Calculated properties

Formula; Symmetry; Case; measured; Functional; Remark; Result
Cu2ZnSiTe2S2; C2; -; -; r²SCAN+rVV10; with spin-orbit coupling; energy relative to competing phases 51 meV/atom
Zn17MgY; R3m; -; -; r²SCAN+rVV10; -; net magnetic moment μ 0.0 μB per atom
AgCsPSe3; P21/c; -; -; r²SCAN+rVV10; -; "ρ_calc 4.78 g/cm3; energy relative to competing phases -39 meV/atom; energy of cohesion 3.23 eV per atom"
HfSr2S4; Pbca; -; -; DFT-HSE06; -; "computed minimum direct energy gap 2.46 eV; computed Eg (with SOC) 2.41 eV; ρ_calc 4.39 g/cm3; energy relative to competing phases 40 meV/atom"
Al2Gd3; P42/mnm; -; Al2Gd3 (phase not stated): saturation moment per atom 4.29 μB (polycrystal); DFT-r2SCAN; -; net magnetic moment μ 5.0 μB per atom
Ti4VSi3; I4/mcm; -; -; r²SCAN+rVV10; -; "modulus of rigidity (G) 96 GPa; tensile modulus 241 GPa"
AlGaP2; P-4m2; -; -; the study of doping limits (r²SCAN, against HSE06's band edges); -; "upper limit of the Fermi level under n-type doping, measured down from the CBM -0.50 eV; p-type Fermi-level pinning energy above the valence-band maximum -0.27 eV; min(n-type doping limit below CBM, p-type doping limit above VBM) -0.50 eV"
AgCa2SbO6; P21/c; -; -; r²SCAN+rVV10; -; incompressibility 112 GPa
Sn2K2O3; R-3m; (0001) surface plane; -; r²SCAN+rVV10; the crystal distorts in a learned potential; "electron affinity Eea calculated with a semilocal XC functional 1.40 eV; semilocal IP 2.54 eV"
sodium lanthanum titanate; R3; -; -; G₀W₀@r²SCAN (with r²SCAN's spin-orbit coupling added); -; "computed smallest direct gap from G0W0 with spin-orbit coupling 4.17 eV; computed Eg,dir − Eg (G0W0+SOC) 0.10 eV"
NiBaSi2; Pmmn; -; -; DFT-r2SCAN; -; "modulus of rigidity (G) 31 GPa; tensile modulus 81 GPa"
CaHf15O31; P1; -; -; DFT-r2SCAN; -; ΔHf -3.7 eV per atom
Fe3ScSi2; Pmmn; -; -; DFT-r2SCAN; -; "modulus of rigidity (G) 73 GPa; tensile modulus 187 GPa"
SrCuSeF; P4/nmm; -; -; DFT-r2SCAN; -; "modulus of rigidity (G) 29 GPa; tensile modulus 75 GPa"
PtSn11O24; Pmmm; -; -; DFT-r2SCAN; -; "modulus of rigidity (G) 98 GPa; tensile modulus 255 GPa"
GaCu3Li2; R-3m; (01-12) surface plane; -; DFT-r2SCAN; -; work function φ 2.9 eV